First-principles data

TaW3Se6Te2 (Pmm2) | PBE+D3(BJ) | density ρ 9.466 g cm⁻³ | mean distance to the closest neighbouring atom 2.577 angstrom | lattice parameter along the a axis 3.372 angstrom | cell parameter along the b axis 13.00 angstrom | unit-cell parameter c 5.848 angstrom | average distance from the Ta site to its 6 nearest neighbors 2.636 angstrom